DFT results

hexagonal SnZrScC [P6̄m2], phosphorus dopant on a carbon site (P_{C}), 1 in 8 by HISS -> D(E) averaged from about 0.4 eV below to about 0.4 eV above E_F 0.273 states/eV per atom
tetragonal ScTe [P4/nmm], neutral tellurium on the scandium site (Te_{Sc}), 32-atom cell by DFT-r2SCAN -> D(E) averaged from about 0.4 eV below to about 0.4 eV above E_F 0.629 states/eV per atom
hexagonal Sn₂Ga₃CuCa₃ [P6̄2m] by DFT-r2SCAN -> D(E) averaged from about 0.4 eV below to about 0.4 eV above E_F 0.292 states/eV per atom
tetragonal CuNiYSi₂ [I4̄m2], (100) surface, 11.8 Å film by r2SCAN-L (remark: doubtful: it includes the strain energy of another functional's geometry) -> surface formation energy 1.74 J m-2